Simulation summary

Eu2MgTcO6 (C2/m) by HSE06 → calculated band-gap energy 0.53 eV